Calculated properties

DD-PBE0 on HSE06 geometries run on wurtzite GaN [P63mc], interstitial F, charge 0, spin 1/2, about Cs symmetry, nucleus: Ga with 4 N at 1.95 Å, 1.95 Å from the atom with the most spin, mean of 2 alike (remark: this charge is never the stable one) finished: ⁶⁹Ga quadrupolar coupling constant CQ = 17.9 MHz, integrated spin magnetization in the atom's Voronoi volume = -0.006 electrons